Simulation summary

a-InGaZnO<sub>4</sub>, In atom (bonded to 6 O; 3.86 Å from the defect) at an O vacancy holding two H (charge 0; as two H on metals; the missing O was bonded to 2 Ga and 1 Zn; nearest metals Ga at 1.9 Å, Zn at 2.1 Å, Ga at 2.5 Å, Ga at 3.1 Å and Zn at 3.4 Å)
functional: r2SCAN meta-GGA
remark: not checked against measurements; a learned potential made the glass; with the core hole its sign may differ
initial-state In 1s binding energy relative to the average for indium in the defect-free film: 0.09 eV
initial-state chemical shift of the In 1s XPS binding energy from the same atom's defect-free value: -0.14 eV